{"compound": "the reaction CH2CCH* + O* → CHCCH* + OH* on Mo(110)", "method": "r²SCAN+rVV10//rev-vdW-DF2", "remark": "the same calculation in rev-vdW-DF2 missed its lab check", "activation barrier from reactants adsorbed at infinite separation [eV]": 1.55}
{"compound": "surface step CH2CHC* + O* → CHCHC* + OH* on the (111) face of iridium", "method": "r²SCAN+rVV10//rev-vdW-DF2", "remark": "the same calculation in rev-vdW-DF2 missed its lab check", "activation barrier from reactants adsorbed at infinite separation [eV]": 1.47}
{"compound": "the reaction CH2CH* + O* → C2H2* + OH* on Cu(111)", "method": "optB88-vdW//rev-vdW-DF2", "remark": "the same calculation in rev-vdW-DF2 missed its lab check", "activation barrier from reactants adsorbed at infinite separation [eV]": 0.92}
{"compound": "the reaction RuCl2* + H* → RuCl* + HCl* on Al-terminated RuAl(100)", "method": "r²SCAN+rVV10//rev-vdW-DF2", "remark": "the same calculation in rev-vdW-DF2 missed its lab check; only an estimate, as no saddle converged", "activation barrier from reactants adsorbed at infinite separation [eV]": 1.60}
{"compound": "the reaction WOCl4* + Zn* → WOCl3* + ZnCl* on W(110)", "method": "r²SCAN+rVV10//rev-vdW-DF2", "remark": "the same calculation in rev-vdW-DF2 missed its lab check; only an estimate, as no saddle converged", "activation barrier from reactants adsorbed at infinite separation [eV]": 0.09}
{"compound": "the reaction cyclo[CCH(O)CH2CH2CCHCH2CH2]* + O* → cyclo[CCH(O)CH2CH2CCHCH2CH]* + OH* on Ru(0001)", "method": "r²SCAN+rVV10//rev-vdW-DF2", "remark": "the same calculation in rev-vdW-DF2 missed its lab check", "activation barrier from reactants adsorbed at infinite separation [eV]": 1.41}
{"compound": "TiBr4_ad + H_ad → TiBr3_ad + HBr_ad on TiSi(210) (Si-terminated, b < c < a)", "method": "rev-vdW-DF2", "remark": "this method missed its lab check; the barrier may be too low, as DFT didn't follow the whole path", "activation barrier from reactants adsorbed at infinite separation [eV]": 1.78}
{"compound": "surface reaction Ti(NH2)F(ads) + H(ads) → Ti(NH2)(ads) + HF(ads) on N/Ti-terminated TiN(100)", "method": "RPBE//rev-vdW-DF2", "remark": "freeing the products takes more than this barrier; a much lower path may exist; a reactant or product has no intact minimum", "activation barrier from reactants adsorbed at infinite separation [eV]": 2.41}
{"compound": "conversion of adsorbed Rh(acac)2 and adsorbed O to adsorbed Rh(CH3C(O)CHC(CH2)O)(acac) and adsorbed OH on Rh(211)", "system": "acac: acetylacetonate", "method": "rev-vdW-DF2", "remark": "this method missed its lab check; the barrier may be too low, as DFT didn't follow the whole path", "activation barrier from reactants adsorbed at infinite separation [eV]": 1.18}
{"compound": "adsorbed Nb(CH3)3Cl2 + adsorbed Si → adsorbed Nb(CH3)3Cl + adsorbed SiCl on Si-terminated NbSi2(10-12)", "method": "RPBE//rev-vdW-DF2", "remark": "the saddle has no imaginary mode on a rigid slab", "activation barrier from reactants adsorbed at infinite separation [eV]": 0.56}
{"compound": "ALD surface step Ti(CH3)2Cl2* + H* → Ti(CH3)Cl2* + CH4* on the Al-terminated γ-TiAl(110) slab", "method": "RPBE//rev-vdW-DF2", "activation barrier from reactants adsorbed at infinite separation [eV]": 1.45}
{"compound": "SiH4* + I* → SiH3* + HI* on Si-terminated tetragonal MoSi2(112)", "method": "RPBE//rev-vdW-DF2", "activation barrier from reactants adsorbed at infinite separation [eV]": 1.29}
{"compound": "reaction between adsorbed Rh(CH3CH(CH2)CH3)(PF3)2 and adsorbed atomic hydrogen giving adsorbed Rh(PF3)2 and CH3CH(CH3)CH3 on the (110) surface of RhAl terminated by aluminum and rhodium", "method": "optB88-vdW//rev-vdW-DF2", "remark": "the same calculation in rev-vdW-DF2 missed its lab check", "activation barrier from reactants adsorbed at infinite separation [eV]": 0.34}
{"compound": "step in which adsorbed TaF5 and adsorbed AlCl2 react to give adsorbed TaF4 and adsorbed AlCl2F on Al-terminated Al3Ta(110)", "method": "optB88-vdW//rev-vdW-DF2", "remark": "the same calculation in rev-vdW-DF2 missed its lab check", "activation barrier from reactants adsorbed at infinite separation [eV]": 0.06}
{"compound": "step in which adsorbed MoO2Cl2 and adsorbed SiI3 react to give adsorbed MoO2Cl and adsorbed SiClI3 on Si-terminated Mo3Si(110)", "method": "RPBE//rev-vdW-DF2", "remark": "close to its periodic image, so may depend on the cell's size; further bonds break past the saddle", "activation barrier from reactants adsorbed at infinite separation [eV]": 1.26}
{"compound": "step in which adsorbed TiCl4 and adsorbed AlCl2 react to give adsorbed AlCl3 and adsorbed TiCl3 on Al-terminated Al3Ti(110)", "method": "RPBE//rev-vdW-DF2", "activation barrier from reactants adsorbed at infinite separation [eV]": 0.45}